Compound; Space group; Theory; Result
stannite CuZn₂GaS₄; -; the study of doping limits (r2SCAN, against HSE06's band edges); "n-type doping limit below the conduction-band bottom 0.84 eV; p-type doping limit above the valence-band top 0.37 eV; lower doping limit 0.37 eV"
Ag2 Se1 Si1 Te2; Cmc2₁, no. 36; the study of doping limits (r2SCAN+rVV10, against HSE06's band edges); "n-type doping limit below the conduction-band bottom 0.73 eV; p-type doping limit above the valence-band top -0.08 eV"
Tm2S3; Pnma; the study of doping limits (r2SCAN, against HSE06's band edges); "n-type doping limit below the conduction-band bottom -1.017 eV; p-type doping limit above the valence-band top 0.08 eV"
BaTi₄O₉ (barium tetratitanate); Pmmn, no. 59; the study of doping limits (r2SCAN, against HSE06's band edges); n-type doping limit below the conduction-band bottom 0.42 eV
S1 Sb2 Te2; R-3m, no. 166; the study of doping limits (r2SCAN+rVV10, against HSE06's band edges); "n-type doping limit below the conduction-band bottom 0.04 eV; p-type doping limit above the valence-band top -0.37 eV"
Ho2 Pb1 Te4; P2/m, no. 10; the study of doping limits (r2SCAN, against HSE06's band edges); "n-type doping limit below the conduction-band bottom 0.635 eV; p-type doping limit above the valence-band top 0.43 eV"
La3 O3 Sb1; C2/m, no. 12; the study of doping limits (r2SCAN, against HSE06's band edges); "n-type doping limit below the conduction-band bottom 0.50 eV; p-type doping limit above the valence-band top -0.34 eV"
Cd5 S1 Te4; R3m, no. 160; the study of doping limits (r2SCAN+rVV10, against HSE06's band edges); "n-type doping limit below the conduction-band bottom -0.58 eV; p-type doping limit above the valence-band top -0.24 eV; higher doping limit -0.24 eV"